Within HSE12s, the Ag5Au6Ge (010) surface in C2/m, no. 12 (13.0 Å thin film) (remark: doubtful: it includes the strain energy of another functional's geometry) is found to have a surface energy per unit area of 0.9 J m-2.
The (100) surface of Y2Au2Pb in P42/mnm (15.9 Å film) was studied in r²SCAN, where its surface energy per unit area equals 1.2 J m-2.
The (100) surface of Cu5Ge in Cmmm (3.6 Å film) was studied in HISS (remark: doubtful: it includes the strain energy of another functional's geometry), where its surface energy per unit area equals 1.3 J m-2.
Within r²SCAN, the (001) surface of YZr5In6 in Immm (13.4 Å film) is found to have a surface energy per unit area of 1.4 J m-2.
Within mBEEF, the PtCoW (010) surface in Imm2, no. 44 (9.2 Å thin film) (remark: doubtful: it includes the strain energy of another functional's geometry) is found to have a surface energy per unit area of 2.7 J m-2.
the Sn6Rh4Ba (001) surface in I-42m, no. 121 (14.4 Å thin film) was studied in DFT-LDA (remark: doubtful: it includes the strain energy of another functional's geometry), where its surface energy per unit area equals 1.2 J m-2.
the Sn2Ni3Sb (110) surface in Cmcm, no. 63 (17.7 Å thin film) was studied in HSE (remark: doubtful: it includes the strain energy of another functional's geometry), where its surface energy per unit area equals 1.3 J m-2.
Within SCAN+rVV10, the (010) surface of Cd3Hg2Se2Te3 in Cm (4.5 Å film) (remark: doubtful: it includes the strain energy of another functional's geometry) is found to have a surface energy per unit area of 0.3 J m-2.